{"formula": "gas-phase reaction AlHMe2 + H2O → AlHMe(OH) + CH4", "xc": "ωB97M-V//PBE0-D3(BJ)", "remark": "not checked against measurements", "298 K reaction enthalpy [kJ/mol]": -143.6, "ΔrG (298 K, 1 bar) [kJ/mol]": -138, "ΔrG (500 K, 1 bar) [kJ/mol]": -135, "ΔrG (700 K, 1 bar) [kJ/mol]": -132}